Calculated properties

Formula & System & Method & Remark & Negative of the energy of occupied level 1 relative to vacuum, counted from the highest, degenerate levels grouped [eV] & Negative of the energy of occupied level 2 relative to vacuum, counted from the highest, degenerate levels grouped [eV] & Negative of the energy of occupied level 3 relative to vacuum, counted from the highest, degenerate levels grouped [eV] & Negative of the energy of occupied level 4 relative to vacuum, counted from the highest, degenerate levels grouped [eV] & Negative of the energy of occupied level 5 relative to vacuum, counted from the highest, degenerate levels grouped [eV] & Negative of the energy of occupied level 6 relative to vacuum, counted from the highest, degenerate levels grouped [eV] \\
\hline
gaseous TiF4(NCMe) & name: (acetonitrile)tetrafluorotitanium & G0W0@ωB97X-D3(BJ)//ωB97X-D3(BJ) & not checked against measurements & 13.7 & 13.9 & 14.1 & 14.3 & 14.7 & 15.1 \\
gaseous SiCl(NH2)2 & name: diamidochlorosilicon & G0W0@ωB97X-D3(BJ)//ωB97X-D3(BJ) & not checked against measurements & 8.1 & 10.5 & 10.7 & 11.1 & 11.8 & 12.1 \\
gaseous norbornadiene & name: bicyclo[2.2.1]hepta-2,5-diene & G0W0@ωB97X-D3(BJ)//ωB97X-D3(BJ) & - & 8.7 & 9.6 & 11.8 & 12.4 & 13.0 & 13.4 \\
gaseous V(O)Me3 & name: trimethyloxovanadium & G0W0@ωB97X-D3(BJ)//ωB97X-D3(BJ) & not checked against measurements & 10.3 & 10.8 & 12.3 & 12.5 & 13.8 & 14.3 \\